Cs3LaAc2S6 (C2/m) by r2SCAN+rVV10 -> elastic constant C44 21.2 GPa, elastic constant C55 21.2 GPa, elastic constant C66 24.7 GPa, elastic constant C15 -8.4 GPa, elastic constant C25 8.4 GPa, elastic constant C35 0.0 GPa